Calculated properties

- Ca3PBrI2 (Pm): PBEsol+D3(BJ) (remark: doubtful: it includes the strain energy of another functional's geometry) formation energy -1.7 eV per atom
- W3MoN4 (Pm): DFT (LDA) (remark: doubtful: it includes the strain energy of another functional's geometry) formation energy -0.4 eV per atom
- Li3TaO4 (C2/m): SCAN (remark: doubtful: it includes the strain energy of another functional's geometry) formation energy -2.7 eV per atom
- MgGa2Se2STe (P1): PET-OMat-S (machine-learned potential) formation energy -0.7 eV per atom